Computed values

| compound | system | method | remark | Ga 1s binding energy shift without final-state effects, relative to the Ga average in the defect-free film [eV] | initial-state Ga 1s core-level binding energy shift relative to the same atom in the defect-free structure [eV] |
|---|---|---|---|---|---|
| amorphous gallium zinc oxide with an atomic Ga:Zn ratio of 2:1 | Ga atom (bonded to 4 O; 2.64 Å from the defect) at an O vacancy with one H 2.2 Å away (charge -1; as H on metal; the missing O was bonded to 2 Ga and 1 Zn; the metals nearest to the vacant site are Ga at 1.2 Å, Zn at 1.9 Å, Ga at 2.4 Å, Ga at 2.7 Å and Zn at 3.1 Å) | r²SCAN | not checked against measurements; a learned potential made the glass; metals trap two of the electrons; without the cell's charged background, about 0.2 eV higher per unit of positive charge; with the core hole its sign may differ | -0.10 | -0.32 |
| amorphous indium gallium oxide with an atomic In:Ga ratio of 1:5 | Ga atom (bonded to 4 O; 3.87 Å from the defect) at interstitial H (charge -1; as H on metal; nearest metals Ga at 1.5 Å, In at 2.3 Å, Ga at 2.3 Å, Ga at 3.5 Å and Ga at 3.5 Å) | r²SCAN | not checked against measurements; a learned potential made the glass; usually not the lowest form at this charge; includes a lasting rearrangement of the glass; without the cell's charged background, about 0.2 eV higher per unit of positive charge; with the core hole its sign may differ | -0.12 | -0.14 |
| amorphous Ga-Zn oxide (Ga:Zn = 1:1) | Ga atom (neighbours O at 1.80, 1.83 and 1.89 Å; H at 1.65 Å; nearest metal Zn at 3.11 Å; 1.65 Å from the defect) at an O vacancy holding one H (charge -1; as H on metal; the missing O was bonded to 2 Ga and 2 Zn; nearest metals Ga at 1.7 Å, Zn at 2.1 Å, Ga at 2.3 Å, Zn at 2.4 Å and Zn at 2.8 Å) | r²SCAN | not checked against measurements; a learned potential made the glass; it may ionize in a larger cell; metals trap two of the electrons; without the cell's charged background, about 0.2 eV higher per unit of positive charge; with the core hole its sign may differ | 0.02 | 0.21 |